harmonic transition-state theory on optB88-vdW//rev-vdW-DF2 predicts that the reaction Ru(EtCp)(dmpd)* + H* → Ru(dmpd)* + EtCpH* on Ru(10-15) (EtCpH: 1-ethylcyclopentadiene, dmpd: 2,4-dimethylpentadienyl) (remark: the same calculation in rev-vdW-DF2 missed its lab check on barriers; the path may rise further; the barrier may be far too high, as the path may not begin at the reactant's lowest pose; only an estimate, as no saddle converged) has a log10(k_f/s⁻¹) at 200 °C, per site at unit coverages of -5.4, a log10(k_f/s⁻¹) at 300 °C, per site at unit coverages of -2.2, a log10(k_f/s⁻¹) at 400 °C, per site at unit coverages of 0.1 and a common logarithm of the rate constant of the back reaction in s⁻¹ per site, at 300 °C and unit coverages of -12.4.

harmonic transition-state theory on optB88-vdW//rev-vdW-DF2 gives the reaction cyclo[C(CHC)CHCHCHCH]* → cyclo[C(CC)CHCHCHCH]* + H* on Mo(110) (remark: the same calculation in rev-vdW-DF2 missed its lab check on barriers) a log10 k_f(200 °C) in s⁻¹ of 5.4, a log10 k_f(300 °C) in s⁻¹ of 6.8, a log10 k_f(400 °C) in s⁻¹ of 7.8 and a common logarithm of the rate constant of the back reaction in s⁻¹ per site, at 300 °C and unit coverages of 4.5.